First-principles data

Task: estimate the r²SCAN+rVV10 result for one NO molecule in porous carbon-doped oxide (SiCOH) with a methyl-to-silicon ratio of 2:3 (Si27C18O45H54 supercell) (lowest-energy interstitial site of one cell, centre 2.9 Å from the nearest pristine host atom, shortest contact with the host O···H 2.90 Å, static configuration) (remark: the glass is a bond-switching model; the search can miss sites where the gas takes an electron or reacts).
Answer: atoms-in-molecules (AIM) net molecular charge -0.01 e, spin moment on the molecule normalized to the free-molecule value 0.99, bond distance within the molecule 1.166 Å, maximum atomic displacement of the glass 0.10 Å and glass strain energy 0.00 eV

Task: estimate the r²SCAN+rVV10 result for one HF molecule in SiOₓ (amorphous, x = 1.5, cell formula Si44O66) (lowest-energy interstitial site of one cell, centre 2.63 Å from the nearest pristine host atom, shortest contact with the host H···O 1.70 Å, static configuration) (remark: the glass is a bond-switching model).
Answer: atoms-in-molecules (AIM) net molecular charge -0.04 e, bond distance within the molecule 0.952 Å, maximum atomic displacement of the glass 0.06 Å and glass strain energy 0.05 eV

Q: What does r²SCAN+rVV10 give for one H2 molecule in silicon-rich amorphous SiN:H network in which H makes up 13% of the atoms (Si52N56H16 cell) (static geometry at the minimum-energy site of one simulation cell, centre 2.73 Å from the closest atom of the guest-free glass, closest contact H···H = 2.65 Å) (remark: the glass is a bond-switching model)?
A: The atoms-in-molecules (AIM) net molecular charge is -0.01 e, the bond distance within the molecule is 0.748 Å, the maximum atomic displacement of the glass is 0.02 Å and the glass strain energy is 0.00 eV.

Task: estimate the r²SCAN+rVV10 result for one Cl2 molecule in glassy TiSi2O6 (at one cell's bottleneck, in a ring of 1 Ti, 5 Si and 6 O atoms, centred 1.86 Å from the nearest atom of the undisturbed glass, closest contact Cl to O 2.69 Å, at the transition state) (remark: a learned potential made the glass; for the intact gas, which may also react with the glass).
Answer: atoms-in-molecules (AIM) net molecular charge 0.01 e, bond distance within the molecule 1.985 Å, maximum atomic displacement of the glass 1.03 Å and glass strain energy 1.18 eV

Task: estimate the r²SCAN+rVV10 result for one NO molecule in densified amorphous SiO2 network (at one cell's bottleneck, in a ring of 10 Si and 10 O atoms, centred 2.04 Å from the nearest atom of the undisturbed glass, closest contact N to O 2.23 Å, at the transition state) (remark: the glass is a bond-switching model; the search can miss sites where the gas takes an electron or reacts).
Answer: atoms-in-molecules (AIM) net molecular charge -0.09 e, spin moment on the molecule normalized to the free-molecule value 0.97, bond distance within the molecule 1.171 Å, maximum atomic displacement of the glass 0.41 Å and glass strain energy 0.61 eV

Q: What does r²SCAN+rVV10 give for one NH3 molecule in amorphous As2Se3 (at one cell's lowest site, centred 2.76 Å from the nearest atom of the undisturbed glass, closest contact N to As 2.42 Å, at rest) (remark: a learned potential made the glass)?
A: The atoms-in-molecules (AIM) net molecular charge is 0.11 e, the longest intramolecular bond length is 1.023 Å, the maximum atomic displacement of the glass is 0.78 Å and the glass strain energy is 0.20 eV.

Q: What does r²SCAN+rVV10 give for one N2 molecule in glassy Nb2O5 (lowest-energy interstitial site of one cell, centre 1.13 Å from the nearest pristine host atom, shortest contact with the host N···O 2.66 Å, static configuration) (remark: a learned potential made the glass; bonds of the glass change; the energy may include a settling of the glass)?
A: The atoms-in-molecules (AIM) net molecular charge is -0.05 e, the bond distance within the molecule is 1.113 Å, the maximum atomic displacement of the glass is 2.61 Å and the glass strain energy is -0.55 eV.

Task: estimate the r²SCAN+rVV10 result for one N2 molecule in glassy Hf2Si2O5N2 (lowest-energy interstitial site of one cell, centre 2.39 Å from the nearest pristine host atom, shortest contact with the host N···Hf 2.45 Å, static configuration) (remark: a learned potential made the glass).
Answer: atoms-in-molecules (AIM) net molecular charge -0.08 e, bond distance within the molecule 1.113 Å, maximum atomic displacement of the glass 0.28 Å and glass strain energy 0.22 eV

Q: What does r²SCAN+rVV10 give for one H2 molecule in glassy MgAl2O4 (lowest-energy interstitial site of one cell, centre 2.34 Å from the nearest pristine host atom, shortest contact with the host H···O 2.23 Å, static configuration) (remark: a learned potential made the glass)?
A: The atoms-in-molecules (AIM) net molecular charge is -0.02 e, the bond distance within the molecule is 0.753 Å, the maximum atomic displacement of the glass is 0.06 Å and the glass strain energy is 0.03 eV.

Q: What does r²SCAN+rVV10 give for one N2 molecule in glassy Ga2O3 (at one cell's bottleneck, in a ring of 6 Ga and 6 O atoms, centred 1.78 Å from the nearest atom of the undisturbed glass, closest contact N to O 2.30 Å, at the transition state) (remark: a learned potential made the glass; bonds of the glass change; for the intact gas, which may also react with the glass; one of the path's saddles is unconfirmed, so the barrier may be too low; a lower path may be missing)?
A: The atoms-in-molecules (AIM) net molecular charge is -0.16 e, the bond distance within the molecule is 1.119 Å, the maximum atomic displacement of the glass is 1.25 Å, the glass strain energy is 2.17 eV and the strain energy still stored in the matrix after removal of the gas species is 0.84 eV.

Q: What does r²SCAN+rVV10 give for one HF molecule in glassy GeO2 (lowest-energy interstitial site of one cell, centre 2.4 Å from the nearest pristine host atom, shortest contact with the host H···O 1.45 Å, static configuration) (remark: a learned potential made the glass)?
A: The atoms-in-molecules (AIM) net molecular charge is -0.02 e, the bond distance within the molecule is 1.001 Å, the maximum atomic displacement of the glass is 0.35 Å and the glass strain energy is 0.44 eV.